Calculated properties

Task: estimate the r²SCAN result for tetragonal hafnium diantimonide [I4/mmm].
Answer: phonon-limited in-plane resistivity ρab at 300 K 16.04 μΩ-cm, 300 K lattice-scattering resistivity along c 14.70 μΩ-cm, electron-phonon mass enhancement parameter λ 0.548 and electron mean free path λ (300 K) 8.451 nm

Q: What does PBEsol give for tetragonal TiHfNiAu [P4mm] (on the lattice of TiTaNiAu)?
A: The phonon-limited in-plane resistivity ρab at 300 K is 13.96 μΩ-cm, the 300 K lattice-scattering resistivity along c is 20.57 μΩ-cm, the electron-phonon mass enhancement parameter λ is 0.238 and the electron mean free path λ (300 K) is 8.452 nm.